Simulation summary

| Crystal | System | Functional | Remark | hop length [Å] | max net atomic shift over the hop (glass atoms only) [Å] | Energy barrier for that single jump from its higher-energy side at coarser settings [eV] | Single-jump E_a from the more stable side (coarser settings) [eV] |
|---|---|---|---|---|---|---|---|
| amorphous TiSi2O6 | one CO molecule, at one cell's bottleneck, in a ring of 2 Ti, 4 Si and 6 O atoms, centred 1.91 Å from the nearest atom of the undisturbed glass, closest contact O to O 2.55 Å | r2SCAN+rVV10 | a learned potential made the glass | 6.0 | 0.5 | 0.36 | 1.21 |
| B-doped silica glass with B/Si = 4/15 (simulated as Si30B8O72) | one CO2 molecule, at one cell's bottleneck, in a ring of 8 Si, 2 B and 10 O atoms, centred 1.78 Å from the nearest atom of the undisturbed glass, closest contact C to O 2.39 Å | r2SCAN+rVV10 | the glass is a bond-switching model | 3.2 | 0.7 | 0.16 | 0.65 |